First-principles data

crystal & method & remark & dissociation energy D_0 [eV] \\
\hline
gas-phase dissociation Mo(CO)3(PMe3)⁺ → Mo(CO)2(PMe3)⁺ + CO & ωB97M-V//ωB97X-D3(BJ) & not checked against measurements; far from the other functionals & 1.34 \\